Formula; Case; Method; Remark; Segregation energy at the most favourable site relative to the corresponding bulk NiAl site, negative if bound [eV]
interstitial carbon impurity at the [1-10]-axis Σ9 (221) symmetric tilt boundary in NiAl (CsCl prototype); solute coverage 1.35 atoms/nm²; DFT (PBEsol); "not checked against measurements; a lower structure may exist"; -1.06